Computed values

HfZrO₄(001) (P2₁) [ferroelectric hafnia (100)] on top of AgTaF₆(001) (P4₂/mcm)
functional: r2SCAN+rVV10
work of interfacial separation: 1.55 J/m^2
shortest nearest-neighbour distance across the interface: 1.96 Å
interface dipole: 0.25 eV

Nb₃Sn(110) (Pm3̄n) on top of InSb(110) (F4̄3m)
functional: r2SCAN+rVV10
remark: this method failed a lab check: work of separation
work of interfacial separation: 2.92 J/m^2

Ru(101̄0) (P6₃/mmc) on top of Bi₂O₂Se(112) (I4/mmm)
functional: r2SCAN+rVV10
remark: this method failed a lab check: work of separation
work of interfacial separation: 2.21 J/m^2

Sb(0001) on TiO2(001) (anatase structure)
functional: r2SCAN+rVV10
remark: this method failed a lab check: a work of adhesion's change between two substrates
work of separation (WoS): 0.34 J/m^2
work of adhesion (capped at twice the metal surface energy): 0.34 J/m^2
Young's contact angle: 83 deg

P63/mmc Nb4AlC3(0001) on Im-3m Mo(110)
functional: r2SCAN+rVV10
work of interfacial separation: 4.99 J/m^2
shortest nearest-neighbour distance across the interface: 2.65 Å
work function difference (Nb₄AlC₃ minus Mo): -0.08 eV

ZnGeN₂(100) (Pna2₁) on top of Zn₂SnO₄(101) (Imma) [spinel (111)]
functional: r2SCAN+rVV10
work of interfacial separation: 2.19 J/m^2
shortest nearest-neighbour distance across the interface: 1.88 Å
interface dipole: 1.83 eV

CrB-structured NbB(111)–Ba(110) interface
functional: r2SCAN+rVV10
work of separation (WoS): 1.85 J/m^2
work of adhesion (capped at twice the metal surface energy): 0.80 J/m^2
Young's contact angle: 0 deg
interface spacing: 2.49 Å

V₃Sb(100) (Pm3̄n) on top of HfH₂(112) (I4/mmm)
functional: r2SCAN+rVV10
work of interfacial separation: 3.57 J/m^2
shortest nearest-neighbour distance across the interface: 1.82 Å
work function difference (V₃Sb minus HfH₂): 0.11 eV